First-principles data

r2SCAN on HSE06 geometries gives a Tc dopant on a Hf site in m-HfO2 (charge +1, spin 1, about C1 symmetry, nucleus: O with 1 Tc at 2.13 Å, 3 Hf at 2.19 to 2.27 Å and 2 O at 2.42 to 2.44 Å, 2.13 Å from the atom with the most spin) a ¹⁷O quadrupolar coupling constant C<sub>Q</sub> of -4.19 MHz and a Voronoi spin population of the atom of 0.001 electrons.
LAK with a full core hole on r2SCAN geometries gives an O atom (neighbours Zn at 2.10 Å (which has 4 O), In at 2.19 Å (5 O), Zn at 2.21 Å (5 O), In at 2.30 Å (6 O); 2.35 Å from the defect) at an O vacancy (charge +2; the missing O was bonded to 2 In and 2 Zn; nearest metals Zn at 2.1 Å, In at 2.3 Å, Zn at 2.5 Å, In at 3.0 Å and In at 3.6 Å) in amorphous In-Zn oxide (In:Zn = 1:1) (remark: such values missed their lab check; a learned potential made the glass; includes a lasting rearrangement of the glass) a defect-induced shift of the same atom's O K-edge onset of -0.23 eV and a shift in the center of gravity of the O K-edge absorption relative to the same atom without the defect of -0.44 eV.
LAK on r2SCAN geometries predicts that an O atom (bonded to 3 In and 1 Zn; 2.56 Å from the defect) at an O vacancy with one H 2.6 Å away (charge -1; as H on metal; the missing O was bonded to 2 In and 2 Zn; the metals nearest to the vacant site are In at 1.6 Å, In at 2.0 Å, Zn at 2.2 Å, Zn at 2.3 Å and Ga at 3.4 Å) in InGaZnO<sub>4</sub> (amorphous, low density, 5.24 g/cm³) (remark: such values missed their lab check; a learned potential made the glass; metals trap two of the electrons, and in HSE06 such forms are almost never as stable as charge +1) has a ¹⁷O QCC (C_Q) of 1.85 MHz.
HSE06 ΔSCF on r2SCAN+rVV10 geometries predicts that a C atom (in C2H5Zn; bonded to 2 H, C and Zn) of the adsorbed product of the step O-H* + ZnEt2 → O-ZnEt* + C2H6 on hydroxylated wurtzite ZnO(10-10), with 3.0 terminal OH, 3.0 bridging OH and 3.0 H2O per nm² (coverage 0.75 per nm²) (remark: not checked against measurements; the product may have lower forms) has a ΔBE(C 1s) relative to C bonded to 2 H, C and Zn in gaseous ZnEt2 of -0.94 eV.
HSE06 on r2SCAN+rVV10 geometries predicts that polar orthorhombic (Pca21) ZrO<sub>2</sub> with Be on 3.12% of the cation sites and compensating vacancies on 1.56% of the O sites (epitaxially strained to the (001) plane of the polar phase at +2% biaxial strain, in its own lowest-energy orientation, single Zr<sub>31</sub>BeO<sub>63</sub> SQS) (remark: not checked against measurements) has a computed band-gap energy (counting any defect levels) of 5.18 eV.
HSE predicts that an iron interstitial defect (Fe<sub>i</sub>) in cristobalite-like GeSe<sub>2</sub> (I-42d) (remark: a lower state may be missing; this method missed its lab check on levels) has an emission bandwidth at room temperature for electron capture by a center of charge +2 of 0.23 eV.
HSE06 on r2SCAN geometries predicts that an O atom (bonded to 3 Ga; 3.02 Å from the defect) at interstitial H (charge -1; as H on metal; nearest metals Ga at 1.6 Å, In at 2.1 Å, Ga at 3.0 Å, Ga at 3.0 Å and Ga at 3.3 Å) in amorphous In-Ga-O with In:Ga = 1:5 (remark: such values missed their lab check; a learned potential made the glass; usually not the lowest form at this charge) has a ¹⁷O QCC (C_Q) of 4.99 MHz.
HSE06 ΔSCF gives an O atom (bonded to 1 Si at 1.62 Å and 1 Sb at 2.02 Å with an angle of 151°; bonded to the added Sb; at the Si0.75Ge0.25/SiO2 interface at the channel's upper face) at a Si dangling bond (backed by one Ge, one O and one Si) with Sb in place of the Si (charge 0; 0.3 Å into the Si0.75Ge0.25 from the Si0.75Ge0.25/SiO2 interface at the channel's upper face) in a stack of HfO2/SiO2 on Si0.75Ge0.25(001) strained to Si (remark: atoms' shifts narrowly missed their lab check; one small model of the interface; the alloy is an ordered stand-in) a shift in the oxygen 1s binding energy from its average in the interior of the amorphous SiO<sub>2</sub> on the channel's upper face in the structure without the defect of -1.96 eV.
r²SCAN gives Si on Zr's site next to Ta on Zr's site in monoclinic ZrO2 (P21/c) (charge +1, C1 symmetry, atom: the defect's Si, with 4 O as neighbours) an Einstein frequency along the stiffest axis (all other atoms fixed) of 634 cm⁻¹, a second-highest vibrational wavenumber from the single-atom partial Hessian (all other atoms frozen) of 608 cm⁻¹ and a lowest vibrational wavenumber from the single-atom partial Hessian (all other atoms frozen) of 508 cm⁻¹.
HSE06 on r2SCAN+rVV10 geometries predicts that rock salt AlN with Mg on 25% of the cation sites and Zr on 25% of the cation sites (stress-free, one quasi-random Al24Mg12Zr12N48 cell) (remark: the same calculation in r2SCAN+rVV10 missed its lab check) has an energy above the wurtzite phase of -79.6 meV per formula unit.
optB88-vdW//rev-vdW-DF2 predicts that the RhCl(CO)* → RhCl* + CO* step on a mixed Al/Rh-terminated RhAl(110) slab carrying 4.0 co-adsorbed Cl per nm² (slab cell with a surface area of 1.01 nm²) (remark: the same calculation in rev-vdW-DF2 missed its lab check on clean surfaces' barriers; the layer rearranges into a higher form than its reference, and a lower one may exist; the barrier may be too high, as the path starts above the reactants' lowest state) has an activation energy from the adsorbed reactant of 1.07 eV.
r²SCAN predicts that Mo-for-Ni substitution at the (011) twin interface in MnP-type NiSi (segregation site: most compressed Ni, boundary area per solute atom = 0.66 nm²) (remark: not checked against measurements) has a solute segregation energy, referenced to a substitutional site in bulk NiSi (negative values favour segregation) of 0.27 eV.
TASK on r2SCAN+rVV10 geometries gives a shorted capacitor of polar (Pca21) HfO2 (001) between Ti-ended TiN(111) electrodes (8 cation planes thick, rock-salt TiN strained to fit the film, abrupt single-domain model, polarization counted from cubic fluorite, with 1/2 O added and 1/2 H added for each outermost cation at its top interface, polarized away from the top interface) (remark: not checked against measurements) an out-of-plane electric field in the film (negative when opposite to the polarization) of 0.7 MV/cm.
r2SCAN+rVV10 gives the etch step (*Si)2SiF2 + HF(g) + HF(g) → (*Si)SiF3 + *SiH + HF(g) (HF breaking the Si-Si back bond, with a second HF as the proton's relay; once the site has reacted with 1 HF) on Si(111):H with one H per top Si (1.15 nm² slab cell) (remark: the relay never takes the proton) a zero-point energy contribution to the activation energy from the adsorbed state of -0.15 eV and a zero-point energy correction to the transition-state energy, relative to the separated reactants of 0.00 eV.
DD-PBE0 on HSE06 geometries predicts that a fluorine atom occupying an oxygen lattice site neighboring a magnesium atom occupying a hafnium lattice site (FO–MgHf) in ZrHfO<sub>4</sub> (Pc) (polar orthorhombic phase, Hf and Zr in alternate (001) planes, charge 0, spin 1/2, on the O site with 1 Hf and 2 Zr at a mean 2.11 Å, about C1 symmetry, nucleus: F with 2 Zr at 2.11 to 2.25 Å and 1 Mg at 2.28 Å, part of the defect, 3.03 Å from the atom with the most spin) (remark: this charge is never the stable one) has a Fermi contact hyperfine constant for ¹⁹F of -1.36 MHz, an axial component b of the fluorine-19 hyperfine interaction (A∥ = a<sub>iso</sub> + 2b) of 4.23 MHz and a Voronoi spin population of the atom of 0.001 electrons.
DFT-LDA gives rock-salt MgO with 1 Al for Mg and 1 Li for Mg in 16 formula units (lowest arrangement found, stress-free, space group I4/mmm) (remark: not checked against measurements) a computed band-gap energy of 5.20 eV.
PBEsol on r2SCAN+rVV10 geometries gives an unsupported 6-cation-layer (001) slab cleaved from ferroelectric o-ZrO<sub>2</sub> (Pca21) (polar c axis, 1 × 2 in-plane cell, 2 OH⁻/H⁺ pairs (OH⁻ added to the positive face, H⁺ to the negative face), La_Zr and F_O co-doping at 1 and 1 per 53 Å² cell, dopants in the middle layers) (remark: not checked against measurements; includes a rearrangement of a face) a La doping energy relative to hexagonal La<sub>2</sub>O<sub>3</sub> and HF as reactants and monoclinic ZrO<sub>2</sub> and H<sub>2</sub>O as products of -1.021 eV per La.
ωB97X-D3(BJ) predicts that the gas-phase protolysis MoH3Cl + H2 → MoH4 + HCl has a ΔS‡ for the triplet channel referenced to the isolated reactants (T = 298 K, p = 1 bar) of -85.4 J/(mol K) and a ZPE correction to ΔH‡ (triplet surface, relative to separated reactants) of 7.1 kJ/mol.
BEEF-vdW on rev-vdW-DF2 geometries predicts that an ordered monolayer of the carboxylic acid C7H5F9O2 (R-COOH → RCOO* + H*, R = 1H,1H,2H,2H-perfluorohexyl, H* on a surface anion) on clean α-Al<sub>2</sub>O<sub>3</sub>(0001) surface (coverage 2.04 molecules nm⁻², 2 per surface cell) (remark: not checked against measurements; includes a rearrangement of the surface; a surface atom has sunk, which raises the work function, and another form may be as low) has a per-molecule reaction energy ΔE<sub>r</sub> (from the uncoated surface and gaseous reactant, ΔE<sub>r</sub> < 0 favorable) of -2.64 eV.
r2SCAN on HSE06 geometries gives a scandium atom occupying a magnesium lattice site neighboring a titanium atom occupying a magnesium lattice site (ScMg–TiMg) in rock-salt MgO (charge +1, spin 1, about C2v symmetry, nucleus: O with 1 Sc at 2.10 Å and 5 Mg at 2.13 to 2.14 Å, 3.6 Å from the atom with the most spin, mean of 2 alike) (remark: in a test radical the isotropic part was over 25% off the all-electron value) a ¹⁷O isotropic hyperfine coupling constant of -0.05 MHz and an anisotropic ¹⁷O hyperfine coupling constant b (A∥ = a + 2b) of -0.40 MHz.
PBEsol ΔSCF on r2SCAN+rVV10 geometries predicts that a Cl atom (in Cl5Si2; bonded to Si; one of 5 alike) of the adsorbed product of the step O-H* + Si2Cl6 → O-Si(SiCl3)Cl2* + HCl (SiCl3 = trichlorosilyl) on AlN(10-10) fully covered with Al-OH and N-H groups (one OH per top Al, one H per top N) (1.08 nm⁻² coverage) (remark: not checked against measurements; the surface is metastable, as it has a lower form; the product may have lower forms) has an E<sub>B</sub>(Cl 2p3/2) − E<sub>B</sub>(Cl 2p3/2, Cl bonded to Si in Si<sub>2</sub>Cl<sub>6</sub> gas) of -1.68 eV.
detailed balance with unit sticking on r2SCAN+rVV10//rev-vdW-DF2 predicts that SiCl<sub>3</sub>F adsorbed on Ti<sub>5</sub>Si<sub>3</sub>(0001) exposing both Si and Ti atoms (remark: the same calculation in rev-vdW-DF2 missed its lab check on binding energies; run without spin, with rev-vdW-DF2's change with spin added; the program warned about an electronic state) has a desorption rate constant at 200 °C, log10(k/s⁻¹) of -8.2, a desorption rate constant at 300 °C, log10(k/s⁻¹) of -4.0 and a desorption rate constant at 400 °C, log10(k/s⁻¹) of -1.0.
HSE06 on r2SCAN+rVV10 geometries predicts that Li/P co-doped zinc-blende GaN (12.5% Li and 12.5% P, as fractions of cation sites) (unstressed, disorder represented by a single Ga<sub>36</sub>Li<sub>6</sub>P<sub>6</sub>N<sub>48</sub> quasirandom cell) (remark: not checked against measurements) has a VBM relative to wurtzite, aligned at the anions of -0.10 eV and a conduction-band offset relative to the wurtzite phase, aligned at the anions of -0.22 eV.
PBEsol on HSE06 geometries predicts that an O vacancy with added H (charge 0; spin moment 1 μB; 0.3 Å into the amorphous Si4O5N2 from the interface; nearest its centre are H at 0.3 Å, Si at 1.5 Å and Si at 2.1 Å) in a stack of Si<sub>4</sub>O<sub>5</sub>N<sub>2</sub> on (001) silicon (remark: atoms' shifts narrowly missed their lab check; one small model of the interface) has an initial-state Si 2p binding energy shift due to the defect, for a single atom 1.5 Å from the defect centre of -0.33 eV, an initial-state Si 2p binding energy shift due to the defect, for a single atom 2.1 Å from the defect centre of -0.59 eV, a mean initial-state O 1s core-level shift (CLS) in binding energy due to the defect for 2 atoms at 2.5 Å from its centre of 0.13 eV, an initial-state N 1s binding energy shift due to the defect, for a single atom 2.8 Å from the defect centre of -0.10 eV, an initial-state N 1s binding energy shift due to the defect, for a single atom 3.0 Å from the defect centre of 0.10 eV and an initial-state Si 2p binding energy shift due to the defect, for a single atom 3.1 Å from the defect centre of 0.17 eV.
dielectric-dependent range-separated hybrid r2SCAN predicts that Ru substitutional at the Te site of freestanding single-layer 2H-MoTe<sub>2</sub> (remark: such values missed their lab check) has a (+1/0) defect level above the top of the valence band of 0.32 eV, a (+1/0) defect level below the bottom of the conduction band of 1.59 eV, an ε(+1/0) vs. vacuum of -5.08 eV, a (0/-1) defect level above the top of the valence band of 1.17 eV, a (0/-1) defect level below the bottom of the conduction band of 0.73 eV and an ε(0/-1) vs. vacuum of -4.23 eV.
ωB97X-D3(BJ) predicts that the transition state for the gas-phase ligand-exchange reaction MoO<sub>2</sub>Cl<sub>2</sub> + BBr<sub>3</sub> → MoO<sub>2</sub>BrCl + BBr<sub>2</sub>Cl (reaction step 1 of 2 on the singlet potential energy surface) has an imaginary frequency magnitude of 130 cm⁻¹ and a net charge of the first reactant fragment from Hirshfeld population analysis of 0.05 e.
PBE0-D3(BJ)//ωB97X-D3(BJ) gives the gas-phase dissociative ionization e⁻ + MgCp(iPr) → Mg(iPr)⁺ + Cp + 2 e⁻ (remark: not checked against measurements) a thermochemical threshold at 0 K of 9.79 eV.
harmonic transition-state theory on rev-vdW-DF2 gives the elementary step CCHCHCHCHC_ad → 2 CHCHC_ad on Si-terminated Mo<sub>5</sub>Si<sub>3</sub>(110) (remark: this method missed its lab check on barriers) a log10 of the rate constant of the forward reaction in s⁻¹ at 200 °C of -2.3, a log10 of the rate constant of the forward reaction in s⁻¹ at 300 °C of 0.4, a log10 of the rate constant of the forward reaction in s⁻¹ at 400 °C of 2.3 and a log10 of the reverse rate constant in s⁻¹ at 300 °C, per site at unit coverages of 4.8.
r2SCAN+rVV10 predicts that aniline adsorbed on bare β-Si3N4(10-10) (0.76 intact molecules per nm²) (remark: not checked against measurements; at best metastable, as a reacted form is lower in r2SCAN+rVV10; a bond of the surface opens) has an adsorption energy, defined as E(adsorbate/surface) − E(surface) − E(free adsorbate) of -2.60 eV.
r2SCAN+rVV10 gives a neutral Se atom on P's site in clean InP(110) surface (in-plane supercell area 1.47 nm²) an average Se-host bond distance d<sub>avg</sub> (surface atomic layer) of 2.68 Å, an avg. Se-host bond length (Se in atomic layer 2) of 2.72 Å, a mean Se–host bond length with Se two atomic layers below the topmost layer of 2.74 Å, an average selenium–host bond distance in the fourth atomic layer of 2.72 Å and a mean Se-host bond distance (Se in the 6th atomic layer) of 2.71 Å.
GGA-PBEsol gives the band of the antisymmetric Hf-Cl stretch of Cl bonded to Hf (2 modes per cell) at the reacting site after the step O-H* + HfCl4 → O-HfCl3* + HCl on α-quartz SiO2(0001) with 9.7 geminal silanols per nm² (1.4 nm² cell) (remark: not checked against measurements; the product may have lower forms; less sure, as it couples to atoms that were held) an IR intensity per cell with the field normal to the surface of 19 km/mol.
LAK with a full core hole on r2SCAN geometries gives an O atom (neighbours Ga at 1.81 Å (which has 4 O), Zn at 1.88 Å (4 O), Zn at 2.06 Å (5 O)) in amorphous Ga-Zn oxide (Ga:Zn = 1:2) (defect-free, quenched sample 6, rearranged to a lower form, 1 eV broadening, energy scale calibrated to ZnO's measured peak) (remark: such values missed their lab check; a learned potential made the glass) a photon energy at which the O K-edge absorption cross section first reaches 0.25 Mb of 531.81 eV, a normalized first moment of the O K-edge XAS spectrum over 528–548 eV of 538.66 eV, a 1st peak energy in O K-XANES (of 4 peaks) of 534.3 eV, an O K-edge absorption peak energy (2nd of 4 peaks) of 536.9 eV, an O K-edge XAS peak energy E<sub>peak</sub> (3rd of 4) of 541.0 eV and an energy of the 4th of 4 peaks in the oxygen K-edge X-ray absorption spectrum of 543.8 eV.